Simulation summary

When the complex formed by an In substitutional on Sn and a Sb substitutional on Sn (InSn–SbSn) in cassiterite (O<sub>2</sub>Sn) (charge +1, spin 1/2, about Cs symmetry, nucleus: Sn with 6 O at 2.07 to 2.08 Å, 3.7 Å from the atom with the most spin) is calculated with HSE (remark: the isotropic part lacks core polarization), the tin-119 hyperfine tensor eigenvalue with the smallest absolute value is 11.2 MHz, the intermediate-magnitude principal value of the ¹¹⁹Sn hyperfine tensor is 12.4 MHz and the largest-magnitude principal value of the ¹¹⁹Sn hyperfine tensor is 12.7 MHz.
We ran HSE on the complex formed by Be on a lattice site and Sn on a lattice site (BeC–SnC) in cubic diamond (C) (charge +1, spin 1/2, about Cs symmetry, nucleus: Sn with 6 C at 1.97 to 2.28 Å and 1 Be at 2.08 Å, part of the defect, 2.0 Å from the atom with the most spin) (remark: the isotropic part lacks core polarization) and found that its tin-119 hyperfine tensor eigenvalue with the smallest absolute value is 649 MHz, its intermediate-magnitude principal value of the ¹¹⁹Sn hyperfine tensor is 868 MHz and its largest-magnitude principal value of the ¹¹⁹Sn hyperfine tensor is 913 MHz.